First-principles data

| formula | space group | case | theory | remark | net p spin on the atom (in its PAW sphere) [electrons] |
|---|---|---|---|---|---|
| low quartz (silica) | - | N_O-Cu_i associate, charge -1, spin 1/2, about C1 symmetry, nucleus: O with 2 Si at 1.60 to 1.71 Å, 2.74 Å from the atom with the most spin | HSE06 | this charge is never the stable one | 0.099 |
| alpha-Al2O3 | R-3c | N on O's site next to a vacancy of Al, charge -1, spin 1/2, about C1 symmetry, nucleus: O with 1 N at 1.42 Å and 2 Al at 1.92 to 2.00 Å, 1.42 Å from the atom with the most spin | HSE06 | - | 0.058 |
| HfO2 | Pca21 | Al on Hf's site, charge 0, spin 1/2, about C1 symmetry, nucleus: O with 1 Al at 1.97 Å and 2 Hf at 2.36 to 2.44 Å, with the most spin | HSE06 | a lower, rearranged state exists; the electron may be partly the host's own | 0.667 |
| beta-silicon nitride | P6_3/m | Fe_Si defect, charge 0, spin 2, about Cs symmetry, nucleus: N with 2 Si at 1.73 Å and 1 Fe at 1.83 Å, 1.83 Å from the atom with the most spin | HSE06 | the ground state is unsure | 0.057 |
| IGZO | P2/m | Al_Zn-N_O associate, Ga and Zn ordered in rows, charge +1, spin 1/2, on the O site with 2 Ga and 2 Zn at a mean 2.03 Å, about Cs symmetry, nucleus: O with 1 Al at 1.84 Å and 3 In at 2.22 to 2.23 Å, 2.7 Å from the atom with the most spin | HSE06 | - | 0.030 |